First-principles data

NiRuIrPt (P4mm) by r²SCAN -> resistivity times mean free path along worst axis 10.3 ×10⁻¹⁶ Ω m², spin polarisation of current -4 %
La3RhTe2 (I4/mmm, no. 139) by r2SCAN+rVV10 -> resistivity times mean free path along worst axis 56.3 ×10⁻¹⁶ Ω m²
Sr2Rh3Ga (R-3m, no. 166) by r²SCAN -> resistivity times mean free path along worst axis 18.5 ×10⁻¹⁶ Ω m²
Ti8AlBi2 (C2/m) by r²SCAN -> resistivity times mean free path along worst axis 61.9 ×10⁻¹⁶ Ω m²
Ti3N2S (P6_3/mmc, no. 194) by r²SCAN -> resistivity times mean free path along worst axis 21.5 ×10⁻¹⁶ Ω m²
YMgIr (P-62m, no. 189) by r²SCAN -> resistivity times mean free path along worst axis 24.6 ×10⁻¹⁶ Ω m²
Zr3Ge (I-4, no. 82) by r²SCAN -> resistivity times mean free path along worst axis 35.1 ×10⁻¹⁶ Ω m²
La2ZnIn3 (Fmmm, no. 69) by r²SCAN -> resistivity times mean free path along worst axis 26.6 ×10⁻¹⁶ Ω m²